Calculated properties

1. Rb2MnCrS4 (Fddd, orthorhombic): r²SCAN+rVV10 centroid of the Rb-projected phonon DOS 69 cm⁻¹, centroid of the Mn-projected phonon DOS 174 cm⁻¹, centroid of the Cr-projected phonon DOS 275 cm⁻¹, centroid of the S-projected phonon DOS 223 cm⁻¹
2. Rb2PbThSe4 (P2/m, monoclinic): r²SCAN+rVV10 centroid of the Rb-projected phonon DOS 78 cm⁻¹, centroid of the Pb-projected phonon DOS 61 cm⁻¹, centroid of the Th-projected phonon DOS 96 cm⁻¹, centroid of the Se-projected phonon DOS 120 cm⁻¹
3. MgAl2O4 (Cmcm): DFT-r2SCAN centroid of the Mg-projected phonon DOS 308 cm⁻¹, centroid of the Al-projected phonon DOS 431 cm⁻¹, centroid of the O-projected phonon DOS 513 cm⁻¹
4. CaV2O6 (C2/m, monoclinic): DFT-r2SCAN centroid of the Ca-projected phonon DOS 205 cm⁻¹, centroid of the V-projected phonon DOS 387 cm⁻¹, centroid of the O-projected phonon DOS 438 cm⁻¹
5. orpiment (As2S3): r²SCAN+rVV10 centroid of the As-projected phonon DOS 168 cm⁻¹, centroid of the S-projected phonon DOS 236 cm⁻¹
6. Ru2O5 (C2/m, monoclinic): DFT-r2SCAN centroid of the Ru-projected phonon DOS 256 cm⁻¹, centroid of the O-projected phonon DOS 456 cm⁻¹
7. SrRhTeO6 (P-31c, trigonal): DFT-r2SCAN centroid of the Sr-projected phonon DOS 126 cm⁻¹, centroid of the Rh-projected phonon DOS 266 cm⁻¹, centroid of the Te-projected phonon DOS 242 cm⁻¹, centroid of the O-projected phonon DOS 454 cm⁻¹
8. BaSn2 (P-3m1): DFT-r2SCAN phonon band centre 95 cm⁻¹, Debye temperature from the first moment of the phonon density of states 182 K, largest frequency gap in the phonon band structure 16 cm⁻¹, zero-point vibrational energy 17.6 meV/atom, heat capacity per unit mass at constant volume and 298 K 0.196 kJ/(kg K)